First-principles data

We ran r2SCAN on PdAuZnGa (F-43m) and found that its first-neighbor distance r(Au–Zn) is 2.69 Å and its first-neighbor distance r(Pd–Ga) is 2.69 Å.
We ran r2SCAN on RbPuO(PO4) (C2/c) and found that its m*$_{h}$,∥c is 2.3 m0.
We ran r2SCAN on rhombohedral Mg$_{3}$N$_{2}$ (R$\bar{3}$c) and found that its ⟨q$_{Bader}$⟩(Mg) is 1.67 e and its ⟨q$_{Bader}$⟩(N) is -2.50 e.
When monoclinic C$_{3}$Ge$_{3}$Nb$_{2}$V$_{4}$ (C2/c) is calculated with r2SCAN, the Nb 4d PDOS at E$_{F}$ (states/eV/Nb atom) is 0.52, the V 3d PDOS at E$_{F}$ (states/eV/V atom) is 1.01, the Ge 4s PDOS at E$_{F}$ (states/eV/Ge atom) is 0.036, the Ge 4p PDOS at E$_{F}$ (states/eV/Ge atom) is 0.21 and the C 2p PDOS at E$_{F}$ (states/eV/C atom) is 0.073.
We ran r²SCAN+rVV10 on monoclinic La4RhSe2S (P2/m) and found that its heat of formation is -1.90 eV per atom.
When orthorhombic C$_{4}$H$_{4}$Li$_{2}$O$_{6}$ (C222$_{1}$) is calculated with r²SCAN+rVV10 shifted to the HSE06 gap, the optical absorption edge at 1 μm⁻¹ (direct transitions only) is 6.28 eV, the calculated absorption edge offset above E$_{g}$ is 0.04 eV, the optical absorption edge at 10 μm⁻¹ (direct transitions only) is 7.41 eV, the linear absorption coefficient (direct transitions, 589 nm) is 0.00 per μm and the η$_{max}$ of an ideal 0.5 μm thick solar cell (direct transitions only) is 0.0 %.
When tetragonal AgSe$_{3}$ (I4/mmm) is calculated with r2SCAN, the Ag 4d PDOS at E$_{F}$ (states/eV/Ag atom) is 0.22 and the Se 4p PDOS at E$_{F}$ (states/eV/Se atom) is 0.49.
When monoclinic FeRb$_{3}$S$_{3}$ (P2$_{1}$/c) is calculated with r²SCAN+rVV10 shifted to the HSE06 gap, the index of refraction along b at a wavelength of 589 nm is 2.06, the refractive index at 589 nm nearly normal to the bc plane is 2.08 and the refractive index at 589 nm at 4° to the c axis is 2.19.
When orthorhombic Ir$_{2}$Sc$_{3}$Zn (Cmmm) is calculated with r2SCAN, the real part ε$_{1}$ of the complex permittivity for 633 nm light is -3.6 and the ε$_{2}$ at 633 nm is 17.
When rhombohedral F$_{12}$Rb$_{2}$SrZn$_{3}$ (R$\bar{3}$m) is calculated with r2SCAN, the unsigned quadrupole coupling constant (QCC) of Sr is 61.8 MHz, the highest zero-field quadrupole resonance frequency of the Sr nuclei is 10.3 MHz, the principal EFG component V$_{zz}$ at the Zn site is 2.40 ×10²¹ V/m², the η$_{Q}$(Zn) is 0.73, the unsigned quadrupole coupling constant (QCC) of Zn is 7.09 MHz and the highest zero-field quadrupole resonance frequency of the Zn nuclei is 1.96 MHz.
When CaNi6Cu6 (Immm) is calculated with r2SCAN, the bandwidth of hyperbolic dispersion is 0.00 eV and the average imaginary part of the interband relative permittivity (800–2500 nm) is 42.
We ran r2SCAN on monoclinic AcB$_{3}$Ca$_{4}$O$_{10}$ (Cm) and found that its VB1–VB2 splitting is 0.29 eV.